Computed values

formula  symmetry  case  functional  remark  result
C6* (chain) → CCCC* + C2* on Al/Ni-terminated NiAl(110)  -  chain-C6: a chain of bare carbon atoms  optB88-vdW//rev-vdW-DF2  not checked against measurements  ΔE of reaction with adsorbates at infinite separation 0.13 eV
orthorhombic ScCoB4  Pbam  r2SCAN structure, axes c < a < b  HSE06 + Boltzmann transport with a constant mean free path  not checked against measurements  [ρ(B) − ρ(0)]/ρ(0) (orbital, B ⊥ J, mean of three axes, Bλ = 100 T nm) 1.2 %; [ρ(B) − ρ(0)]/ρ(0) (orbital, B ⊥ J, mean of three axes, Bλ = 1000 T nm) 41 %; orbital magnetoresistance with field parallel to current (average of three axes, B times mean free path = 100 T nm) 0.64 %; orbital magnetoresistance with field parallel to current (average of three axes, B times mean free path = 1000 T nm) 18 %
thermal ALD of Rh on Rh(111) from Rh(hfac)(CO)2, then chd  -  doses: 10 Pa for 2 s then 100 Pa for 10 s, with 5 s purges, chd: 1,3-cyclohexadiene, hfac: hexafluoroacetylacetonate  a mean-field microkinetic model on r2SCAN+rVV10//rev-vdW-DF2 (worse than guessing on published processes)  this model missed its lab check; the model has no sink for the precursor's carbon, so any that stays limits growth; the slab's lower magnetic state isn't used; no growth of Rh; that may be false, as this functional puts deposition too far uphill; not yet steady  net Rh gain per ALD cycle at a substrate temperature of 200 °C 0.049 atoms/nm²
the gas-phase dissociative electron attachment e⁻ + W(NtBu)2(NMe2) → W(NtBu)(NMe2) + NtBu⁻  -  -  r2SCAN-D4//ωB97X-D3(BJ)  not checked against measurements; a ground state's spin is unsure  thermodynamic threshold energy at 0 K 5.44 eV